According to DFT (PBEsol), IrPTe in Pmn21 (remark: doubtful: the gap is so narrow that the bands may be inverted) has a hole mass (harmonic mean over directions) of 0.267 m_e.
At the DFT-LDA level, Mg3VRh4 in R-3m shows a density of states within about 0.2 eV of the Fermi level of 0.436 states/eV per atom.